DFT results

monoclinic HfO2 in P2_1/c, #14, O_i, in its lowest form at each charge | HSE06 hybrid DFT (remark: not checked against measurements) | minimum eigenvalue of the elastic dipole tensor P(q = -2), electron chemical potential at the VBM (positive for a defect that expands the host) -1.2 eV | middle eigenvalue of the elastic dipole tensor, charge state -2, E_F at the valence band maximum (positive for lattice expansion) 2.2 eV | maximum eigenvalue of the elastic dipole tensor P_ij for q = -2 and E_F = E_VBM (positive = expansive) 10.0 eV
amorphous In-Zn mixed oxide with a molar In-to-Zn ratio of 1:1, nearest metal to an H on metal at interstitial H (charge -1) | r2SCAN meta-GGA (remark: such values missed their lab check, which had only other elements; a learned potential made the glass; some sites include a lasting rearrangement of the glass; most sites probably have a lower form) | average absolute ¹¹⁵In quadrupole coupling constant C_Q over 6 sites occupied by In 266 MHz | smallest absolute ¹¹⁵In quadrupole coupling constant C_Q among 6 sites where the atom is In 147 MHz | largest ¹¹⁵In NMR quadrupolar coupling magnitude C_Q among 6 sites where the atom in question is indium 416 MHz | SD (1σ) of abs(C_Q) for ¹¹⁵In over 6 In sites 108 MHz
amorphous In2O3, O atom (bonded to 4 In; 3.89 Å from the defect) at an O vacancy holding one H (charge +1; as H on metal; the missing O was bonded to 4 In; nearest metals In at 2.0 Å, In at 2.1 Å, In at 2.4 Å, In at 2.4 Å and In at 3.7 Å) | LAK on r²SCAN geometries (remark: such values missed their lab check; a learned potential made the glass) | electric quadrupole coupling constant C_Q of the O-17 nucleus -2.87 MHz
oxygen interstitial (O_i) in amorphous In-Zn oxide with In:Zn = 1:2, charge 0, as a peroxide ion, with O bonded to In at 2.18 Å, In at 2.23 Å, In at 2.32 Å, and O bonded to Zn at 2.02 Å, Zn at 2.05 Å, Zn at 2.27 Å | r2SCAN meta-GGA (remark: a learned potential made the glass) | interatomic distance in the O–O bond 1.477 Å | highest local vibrational mode frequency of the defect (harmonic, frozen host) 866 cm⁻¹ | mean Bader atomic charge Q_B of the specified O atoms -0.71 e
MoPt in Pmma | r2SCAN meta-GGA (remark: not checked against measurements) | S_F,open/S_F,total 77 % | fraction of the total Fermi surface area in closed hole pockets 15 % | closed electron pocket share of the Fermi surface area 7 %
*Al(CH3)2F → *Al(CH3)F + *CH3 on the Al-terminated (100) facet of RuAl | rev-vdW-DF2 (remark: this method puts whole depositions too far uphill) | energy of reaction with all species adsorbed separately 0.50 eV
polar Pca2₁ Hf0.5Zr0.5O2 containing Y on 6.25% of cation sites together with compensating O-site vacancies on 1.56% of O sites, stress-free, one quasi-random Hf15Zr15Y2O63 cell | r2SCAN meta-GGA (remark: not checked against measurements) | average high-frequency dielectric constant ε_∞ 4.79
methylated amorphous SiO2 (a model of SiOCH), with 2.8 Si-CH3 and 1.4 OH per nm², reaction O-H* + Ru(tmm)(CO)3 → O-Ru(CO)3(tmm·H)* (Ru(tmm)(CO)3 = tricarbonyl(trimethylenemethane)ruthenium) at a full inhibitor layer of methanesulfonic acid (bound by MeSO3H + OH* → CH3SO3* + H2O; 0.7 per nm²), 1.45 nm² cell | r²SCAN+rVV10 (remark: one patch of a glass that a learned potential made; the slab may have a lower form) | transition-state Bader charge of the reacting O atom -1.45 e | transition-state Bader charge of the reacting H atom 0.51 e | transition-state Bader charge of the reacting Ru atom 0.99 e | transition-state Bader charge of the reacting C atom -0.17 e
gaseous Fe(CO)4⁺, doublet, cation of: tetracarbonyliron | PBE0-D3(BJ)//ωB97X-D3(BJ) (remark: a ground state's spin is unsure) | ΔE_el(doublet → quartet) 0.14 eV
the aqueous cleavage of the Si-N bond of Si(NHSiH3)(OSiH3)(OH)-NHSiH3 (a cluster model of silicon oxynitride) by HF2⁻, 3 further explicit waters, etchant at 1 mol/L, associative path | ωB97M-V/C-PCM//B3LYP-D4 (remark: this method missed its lab check; the change with temperature is unreliable; ωB97M-V's Si-N barriers are far below those from measured etch rates) | common logarithm of the transition-state theory (TST) rate per bond per second in 1 molar etchant at 80 °C 3.5
amorphous Al2O3 surface with an OH density of 7.2 nm⁻², MoO2Cl2 adsorbed on a full inhibitor layer of butylphosphonic acid (bound by BuPO3H2 + OH* → PC4H10O3* + H2O; 5.4 per nm²), less one molecule per cell,, 1.11 nm² cell | r²SCAN+rVV10 (remark: one patch of a glass that a learned potential made; the reference layer relaxed to a lower form; the slab has a lower form) | closest approach of the molecule's Cl to any inhibitor H atom 2.07 Å | closest approach of the molecule's Mo to any inhibitor O atom 2.06 Å | z-position of the precursor Mo relative to the top heavy atom of the undisturbed layer -2.8 Å | q_Bader of the adsorbed molecule -0.16 e
a free-standing (011) film of 8 cation layers cut from polar orthorhombic (Pca21) ZrO2, polar axis c, with 1 HF taken up on each face per 38 Å² cell | r²SCAN+rVV10 (remark: not checked against measurements; it may have no barrier to the lower form; only metastable) | relaxation of the metal-layer spacing d_7,8 compared with the bulk crystal (first layer on the positive side of the polarization) -11.3 %
bare W(100), one impact of a neutral 8 eV He atom, incident along the normal, on a line that passes 0.19 Å from W 1.5 Å below the top and 0.21 Å from W 4.7 Å below the top, slab at 0 K, at the moment of the greatest force on the projectile | r²SCAN molecular dynamics (remark: one trajectory, not a mean) | force experienced by the projectile 19.2 eV/Å | instantaneous distance of the projectile from the nearest tungsten atom 1.34 Å | signed depth of the projectile from the uppermost host atom (positive downward) 0.22 Å | kinetic energy of the projectile 0.55 eV
amorphous InGaZnO4 (cooled at 270 K/ps), Ga atom (bonded to 4 O; 3.75 Å from the defect) at an O vacancy (charge +2; the missing O was bonded to 3 In and 1 Ga; nearest metals In at 2.0 Å, In at 2.2 Å, Ga at 2.8 Å, In at 2.8 Å and In at 3.5 Å) | r2SCAN meta-GGA (remark: not checked against measurements; a learned potential made the glass; the structure isn't a minimum in HSE06; includes a lasting rearrangement of the glass; without the cell's charged background, about 0.2 eV higher per unit of positive charge; with the core hole its sign may differ) | Ga 1s binding energy shift in the initial-state approximation, relative to the Ga mean in the pristine film -0.13 eV | Ga 1s binding energy shift in the initial-state approximation, relative to the same atom without the defect -0.26 eV
borosilicate glass with an atomic ratio B:Si = 4:15 (modeled as Si30B8O72), reaction B-O + HF → B-F + H-O of one molecule with one B-O bond, lowest found in a search over such bonds | PBE0-D3(BJ) on r²SCAN+rVV10 geometries (remark: barely checked against measurements; the glass is a bond-switching model; probably about 0.2 eV too low, to judge by coupled cluster on molecules) | barrier height ΔE‡ relative to the infinitely separated molecule and glass 0.44 eV
silicon-rich hydrogenated amorphous silicon nitride (SiN:H) with 13% H (modelled as Si52N56H16), reaction Si-N + H2O → Si-OH + H-N of one molecule with one Si-N bond, lowest found in a search over such bonds | r²SCAN+rVV10 (remark: barely checked against measurements; the glass is a bond-switching model; probably about 0.2 eV too low, to judge by coupled cluster on molecules) | barrier height ΔE‡ relative to the infinitely separated molecule and glass -0.21 eV
regular In-O bond near the a-Al2O3/a-InGaZnO4 interface, 2.0 Å into the amorphous InGaZnO4 from interface 1, total charge 0, reaction: In-O + H2O → In-OH + H-O | HISS (remark: one path at one site in one model; the bonds that change differ from those named; not checked against measurements) | forward activation energy 0.28 eV | reverse reaction barrier 0.48 eV | energy of the final state relative to the initial state -0.20 eV
the reaction CHCHCCHO* + O* → CHCHCCO* + OH* on Ru(10-15) | harmonic transition-state theory on rev-vdW-DF2 (remark: this method missed its lab check on barriers) | lg(k_f/s⁻¹) at 200 °C, site-normalised, unit coverages -4.7 | lg(k_f/s⁻¹) at 300 °C, site-normalised, unit coverages -1.5 | lg(k_f/s⁻¹) at 400 °C, site-normalised, unit coverages 0.7 | log10 of the reverse rate coefficient in s⁻¹ per surface site at 300 °C, for unit coverages of the reacting species 0.3
HfSiO4 in I41/amd, vacancy of Si, net spin 1 μB at charge -3 and 0 μB at charge -4, in a metastable form at charge -3 | HSE06 hybrid DFT (remark: one charge is never the lowest (negative U); an unsure charge correction; such barriers missed their lab check, and real ones can be far lower) | ΔE_b for electron capture, q = -3 (classical, from potential energy curves along the configuration coordinate) 1.42 eV | activation barrier for capture of a hole at charge -4, Marcus model 0.32 eV
amorphous-phase Ga2O3, O atom (neighbours Ga at 1.91 Å (which has 4 O), Ga at 1.96 Å (4 O), Ga at 1.99 Å (4 O); 2.26 Å from the defect) at an O vacancy holding one H (charge 0; as H on metal; the missing O was bonded to 3 Ga; nearest metals Ga at 1.8 Å, Ga at 2.0 Å, Ga at 2.6 Å, Ga at 2.7 Å and Ga at 3.0 Å) | LAK on r²SCAN geometries (remark: not checked against measurements; a learned potential made the glass; it may ionize in a larger cell; this form is never the stable one in HSE06) | Fermi contact coupling A_iso of ¹⁷O -199 MHz | smallest-magnitude ¹⁷O A-tensor principal component -187 MHz | intermediate-magnitude principal value of the ¹⁷O hyperfine tensor -187 MHz | principal value of A(¹⁷O) with the largest magnitude -222 MHz
cleavage of the Si–O bond by aqueous HF2⁻ in the Si(OH)3-OSi(OH)3 cluster model of SiO2, no further explicit waters, etchant at 1 mol/L, associative path | B3LYP-D4/C-PCM (remark: this method missed its lab check; with so few waters the separated reactants lie too high, so the etchant seems too reactive) | ΔG(lower → upper point) at T = 25 °C using the barrier-determining pair from ωB97M-V 54.7 kJ mol⁻¹
Ag in Fm-3m, #225, freestanding 0.24-nm-thick (111)-oriented thin film, 1 atomic layer | r2SCAN meta-GGA (remark: not checked against measurements) | per-atom excess energy E_exc vs. bulk (0 K) 0.695 eV per atom | (E − E_bulk)/A at 0 K (A the nominal surface area) 0.76 J m⁻²
Ne + Pd system (two neutral atoms in free space), lowest electronic state found, head-on collision, by centre-of-mass energy | scalar-relativistic Hartree-Fock (remark: not checked against measurements) | apsis of the collision at 1000 eV 0.4848 Å | apsis of the collision at 3000 eV 0.318 Å
gaseous IrF, name: iridium monofluoride | ωB97M-V//ωB97X-D3(BJ) | GS spin multiplicity 3
gas-phase reaction GeCl3(OEt) → GeCl3(OH) + C2H4 | r²SCAN-D4//PBE0-D3(BJ) (remark: not checked against measurements) | heat of reaction at 298 K (ΔH, negative if exothermic) 68.3 kJ mol⁻¹
clean NiO(100), etch step HBr(g) → Br (on 1 Ni) + H (on 1 O) (HBr splitting its H-Br bond, starting over Ni and O), 1.38 nm² cell | r²SCAN+rVV10 (remark: not checked against measurements; no Hubbard U) | energy of reaction, separated reactants to product -1.43 eV
sinoite (Si2N2O), H_i–Al_Si complex, charge -1, spin 1/2, about C1 symmetry, nucleus: Si with 1 O at 1.62 Å and 3 N at 1.71 to 1.73 Å, 2.89 Å from the atom with the most spin | DD-PBE0 on HSE06 geometries (remark: this charge is never the stable one) | N↑ − N↓ in the atom's Voronoi cell -0.001 electrons
the gas-phase dissociative electron attachment e⁻ + PbCl3 → PbCl2⁻ + Cl | ωB97M-V//ωB97X-D3(BJ) (remark: not checked against measurements) | thermochemical threshold E_th(0 K) -0.72 eV
rearranged form of hydroxylated hexagonal La2O3(0001), with OH, after replacing 2.5 OH per nm² by Cl, removal of one surface atom as LaCl3(g), 1.20 nm² cell | RPBE//r²SCAN+rVV10 (remark: not checked against measurements; an upper bound) | removal energy of the most easily removed site found, with surface species providing any ligands 4.17 eV
polar orthorhombic (Pca21) Hf0.5Zr0.5O2 with Ge on 18.8% of the cation sites, stress-free, one quasi-random Hf13Zr13Ge6O64 cell | DFT-LDA | mean static dielectric constant at fixed strain 26.7 | long-axis (a) static dielectric constant, strain-clamped 19.7 | clamped static relative permittivity along b 30.1 | polar-axis (c) static dielectric constant, strain-clamped 30.4
elementary step CH3C(NH)NH2* + * → CH3C(N)NH2* + H* on Co(0001) | harmonic transition-state theory on RPBE//rev-vdW-DF2 | lg(k_fwd/s⁻¹) at 200 °C 5.0 | lg(k_fwd/s⁻¹) at 300 °C 6.4 | lg(k_fwd/s⁻¹) at 400 °C 7.5 | log10 of the reverse rate coefficient in s⁻¹ per surface site at 300 °C, for unit coverages of the reacting species -3.3 | log10 γ at 300 °C, γ = reaction probability per gas-surface collision -11.4
bond scission in a free AlCl(OH) molecule to form AlCl and OH | CCSD(T)//ωB97X-D3(BJ) (remark: not checked against measurements) | dissociation energy at 0 K 3.40 eV